Task: estimate the r2SCAN+rVV10 result for Sc-doped, O-deficient tetragonal HfO2 (P42/nmc) with Sc on 6.25% of cation sites and compensating vacancies on 1.56% of O sites (zero external stress, random alloy modelled by one Hf30Sc2O63 SQS) (remark: not checked against measurements).
Answer: mean high-frequency relative permittivity 4.75

Task: estimate the RPA+rSE@PBEsol//r2SCAN+rVV10 result for AlMe3 adsorbed on AlN(0001), with NH2 on three in four of the top Al atoms and NH3 on the rest (undissociated, 1.00 molecules/nm²) (remark: not checked against measurements; the slab has an unscreened polarization field; counts from the monomer, though the vapour can be largely dimers).
Answer: adsorption energy, negative when adsorption is favourable -1.06 eV

Task: estimate the r2SCAN result for wurtzite AlN:B with 8.33% cation substitution and B columns running along the c axis (σ = 0, Al44B4N48 supercell, monodomain) (remark: not checked against measurements).
Answer: elastic stiffness constant C11 423 GPa, elastic stiffness constant C12 142 GPa, elastic stiffness constant C13 111 GPa, elastic stiffness constant C33 392 GPa and elastic stiffness constant C44 130 GPa

Task: estimate the rev-vdW-DF2 result for NHN* dissociation to N2* + H* at the (321) surface of molybdenum (remark: this method missed its lab check).
Answer: barrier height from the adsorbed reactant to the transition state 0.62 eV

Q: What does r2SCAN give for an In atom (bonded to 6 O; 2.92 Å from the defect) at interstitial H (charge -1; as a hydroxyl; nearest metals In at 2.5 Å, In at 2.7 Å, Zn at 2.8 Å, Zn at 2.8 Å and In at 2.9 Å) in amorphous In-Ga-Zn oxide (In:Ga:Zn = 2:1:1) (remark: such values missed their lab check, which had only other elements; a learned potential made the glass; the structure isn't a minimum in HSE06; metals trap two of the electrons, and in HSE06 such forms are almost never as stable as charge +1; includes a lasting rearrangement of the glass; the sign means little, as η is near 1)?
A: The ¹¹⁵In NMR quadrupolar coupling parameter C_Q is 91 MHz and the ηQ is 0.93.

Q: What does B2GP-PLYP-D3(BJ)//ωB97X-D3(BJ) give for the reaction P(SH)(g) + e⁻ → P⁻(g) + SH(g) (remark: not checked against measurements; a ground state's spin is unsure)?
A: The thermochemical reaction threshold ΔE(0 K) is 2.00 eV.

Q: What does ωB97X-D3(BJ) give for gaseous InH2(OSiMe3)⁺ (doublet, cation of: dihydrido(trimethylsiloxo)indium)?
A: The zero-point vibrational energy is 3.418 eV.

Q: What does r2SCAN+rVV10 give for the reaction Si-O + H2 → Si-H + H-O of one molecule with one Si-O bond in P-doped amorphous SiO2 (PSG) with eight Si atoms for every P atom (simulation cell Si32P4O74) (molecule alongside, prior to cleavage of one 1.63 Å bond chosen for its low-lying saddle point, between the attacked Si (bonded to 4 O) and the leaving O (bonded to 2 Si, angle at O 132°)) (remark: the glass is a bond-switching model)?
A: The distance of the departing oxygen atom from the attacked silicon atom is 1.63 Å, the Si(attacked)–H(attacking, from the molecule) distance is 3.39 Å, the H(attacking)–H(transferred) distance is 0.75 Å and the O···H distance (leaving atom to transferred atom) is 3.20 Å.

Q: What does harmonic transition-state theory on optB88-vdW//rev-vdW-DF2 give for surface decomposition of HCO* to CH* + O* on the Al termination of RuAl(100) (remark: the same calculation in rev-vdW-DF2 missed its lab check on barriers)?
A: The decadic logarithm of the forward rate coefficient in s⁻¹ at 200 °C is 9.3, the decadic logarithm of the forward rate coefficient in s⁻¹ at 300 °C is 10.0, the decadic logarithm of the forward rate coefficient in s⁻¹ at 400 °C is 10.5 and the log10 of the reverse reaction rate per site in s⁻¹ at unit coverages and 300 °C is 4.2.

Task: estimate the r2SCAN ΔSCF on r2SCAN+rVV10 geometries result for a C atom (bonded to N and 3 C) of gaseous (tert-butylimido)tris(ethylmethylamido)tantalum (Ta(NtBu)(NEtMe)3) (free molecule) (remark: its lab check passed, but lacked some of these elements).
Answer: C 1s ionization potential (IP, relative to vacuum, aligned to one experimental line) 290.77 eV, ΔEB(C 1s) relative to C bound to 4 H in CH4(g) -0.07 eV, ΔBE_initial(C 1s) vs. C bonded to 4 H in CH4(g) 1.43 eV and electronic relaxation part of the carbon 1s XPS shift, referenced to C attached to 4 H in CH4 vapour -1.50 eV

Q: What does HSE06 give for a P atom occupying a Si lattice site neighboring a C vacancy defect in 4H-silicon carbide (most stable geometry for each charge state) (remark: not checked against measurements)?
A: The relaxation volume in charge state 0 is -2.4 Å3, the slope of the defect formation energy versus biaxial strain in the (001) plane (tensile positive) for charge state 0 is 249 meV/%, the minimum ∂E_form/∂ε over orientations, uniaxial tension along [100] with lateral relaxation, charge state 0 is 48 meV/% and the strain derivative of the defect formation energy for uniaxial stress along [100] (tensile strain positive), charge state 0, maximum over defect orientations is 200 meV/%.

Q: What does r2SCAN+rVV10 give for ZrO2:Y,Ta (12.5 and 12.5 cat%, respectively) in the monoclinic P21/c phase (zero external stress, random alloy modelled by one Zr24Y4Ta4O64 SQS) (remark: not checked against measurements)?
A: The energy difference from the polar Pca2_1 phase, E − E(Pca2_1) is -17.7 meV per formula unit.

Q: What does rev-vdW-DF2 on r2SCAN+rVV10 geometries give for one Kr atom in amorphous SiO2 of ordinary density, built by bond switching (at one cell's lowest site, centred 3.21 Å from the nearest atom of the undisturbed glass, closest contact Kr to O 3.26 Å) (remark: not checked against measurements; the glass is a bond-switching model)?
A: The solution energy (relative to the free gas, negative if bound) is -0.24 eV.

Q: What does PBEsol give for CGeV2 (P6_3/mmc) (crystal structure from r2SCAN)?
A: The vF (Fermi-surface average) is 3.95 ×10⁵ m/s.

Task: estimate the TASK result for V_O near the a-Al2O3/a-InGa3Zn2O8 interface (d = 0.4 Å from interface 2 into a-Al2O3, first shell 2 Al / 1 Ga / 1 In) (remark: one site in one model; a nearby site is lower; a lower state of another sort isn't counted; includes a wider rearrangement of the stack; not converged with the cell's size; a lower structure may be missing; the same calculation in HSE06 missed its lab check).
Answer: U_eff (q = +1) -1.46 eV

Task: estimate the r2SCAN result for an O atom (bonded to 3 Ga; 2.78 Å from the defect) at an O vacancy holding two H (charge 0; as two H on metals; the missing O was bonded to 3 Ga; nearest metals Ga at 1.9 Å, Ga at 2.0 Å, Ga at 2.4 Å, Ga at 3.3 Å and Ga at 3.4 Å) in amorphous Ga-Zn oxide (Ga:Zn = 2:1) (remark: such values missed their lab check; a learned potential made the glass).
Answer: NQCC C_Q for ¹⁷O 5.80 MHz and ηQ 0.17

Q: What does rev-vdW-DF2 give for a 5-atom Ag cluster on Si(111), with one CH3 on each top Si atom (unreacted with the surface) (remark: the same calculation in r2SCAN+rVV10 missed its lab check; the program warned about an electronic state)?
A: The energy of the heaped or upright form less the flat-lying form is 0.12 eV.

Q: What does r2SCAN give for an O atom (bonded to 3 In; 2.88 Å from the defect) at interstitial H (charge +1; as a hydroxyl; nearest metals Zn at 2.4 Å, In at 2.6 Å, Ga at 2.7 Å, In at 3.1 Å and In at 3.1 Å) in amorphous 3:1:1 indium-gallium-zinc oxide (remark: not checked against measurements; a learned potential made the glass; without the cell's charged background, about 0.2 eV higher per unit of positive charge; with the core hole its sign may differ)?
A: The initial-state O 1s core-level binding energy shift relative to the O average in the defect-free film is -0.52 eV and the initial-state O 1s core-level binding energy shift relative to the same atom in the defect-free structure is -0.03 eV.

Task: estimate the harmonic transition-state theory on r2SCAN+rVV10//rev-vdW-DF2 result for the elementary step NH3* + Cl* → NH2* + HCl* on TiSi(210) with Si termination (b < c < a setting) (remark: the same calculation in rev-vdW-DF2 missed its lab check on barriers; a lower minimum lies just before the saddle).
Answer: log10(kf/s⁻¹) at 200 °C, per site at unit coverages -4.9, log10(kf/s⁻¹) at 300 °C, per site at unit coverages -1.7 and log10(kf/s⁻¹) at 400 °C, per site at unit coverages 0.5

Q: What does rev-vdW-DF2 give for tBuNHNH2 adsorbed on bare Cu(111) (coverage 1.14 per nm², intact)?
A: The length of the shortest adsorbate-to-surface N-Cu bond is 2.13 Å.

Task: estimate the transition-state theory on optB88-vdW//r2SCAN+rVV10 result for the reaction [C2H3O2]* + Zr(NMe2)4 → NMe2* + [C2H3O2]Zr(NMe2)3* (Zr(NMe2)4 = tetrakis(dimethylamido)zirconium) at a full inhibitor layer of acetic acid (bound by AcOH → C2H3O2* + ½ H2; 7.4 per nm²) on pristine W(110) (in-plane cell area 1.48 nm², pressure of the gas 10 Pa) (remark: not checked against measurements; from a constrained structure, not a true saddle; the final products' energy is unknown; with estimated vibrations).
Answer: lg(r_net / s⁻¹) per site, competing pathways excluded, T = 150 °C -87.2, lg(r_net / s⁻¹) per site, competing pathways excluded, T = 250 °C -71.9 and lg(r_net / s⁻¹) per site, competing pathways excluded, T = 350 °C -61.5

Task: estimate the r2SCAN result for interstitial H (charge 0; as H on metal; nearest metals Zn at 1.7 Å, Ga at 3.0 Å, Zn at 3.4 Å, In at 3.4 Å and In at 3.5 Å) in amorphous In-Ga-Zn oxide (In:Ga:Zn = 2:1:2) (remark: not checked against measurements; a learned potential made the glass; the structure isn't a minimum in HSE06; this form is never the stable one in HSE06).
Answer: square root of the second central moment of the full EPR spectrum due to In, Ga and H hyperfine interactions 17.5 mT, standard deviation of the full EPR spectrum due to In, Ga and H hyperfine splittings excluding the largest-contributing nucleus 5.4 mT and spin participation ratio (as a fraction of a cell of about 160 atoms) 0.036

Task: estimate the LAK on r2SCAN geometries result for an In atom (neighbours O at 2.04, 2.09 and 2.19 Å; nearest metal In at 3.19 Å; 2.46 Å from the defect) with the most spin in its sphere at an O vacancy holding one H (charge 0; as H on metal; the missing O was bonded to 3 In; nearest metals In at 2.1 Å, In at 2.5 Å, In at 2.5 Å, In at 3.3 Å and In at 3.6 Å) in amorphous form of In2O3 (remark: not checked against measurements; a learned potential made the glass; it may ionize in a larger cell; the isotropic part lacks core polarization; this form is never the stable one in HSE06).
Answer: ¹¹⁵In isotropic hyperfine coupling constant 5388 MHz, ¹¹⁵In A-tensor principal value (smallest by absolute value) 5280 MHz, ¹¹⁵In A-tensor principal value (middle by absolute value) 5286 MHz and principal hyperfine parameter Aii of ¹¹⁵In (largest in magnitude) 5599 MHz

Q: What does rev-vdW-DF2//r2SCAN+rVV10 give for the reaction Cl* + H* → HCl(g) (recombinative desorption) at the two atoms of one dimer (Ge-Cl and Ge-H) on otherwise clean Ge(001)-2×1 (2.56 nm² cell) (remark: not checked against measurements)?
A: The reaction energy to the separated products is 1.59 eV, the surface reaction energy excluding product desorption is 1.34 eV and the energy required to desorb the gaseous product is 0.25 eV.